Calculated properties

1. Ti4Co3Ni (Amm2): r2SCAN+rVV10 (remark: doubtful: the cell and its end members may not have kept one structure) energy of mixing from TiCo and TiNi in the Cmcm structure 17.92 meV/atom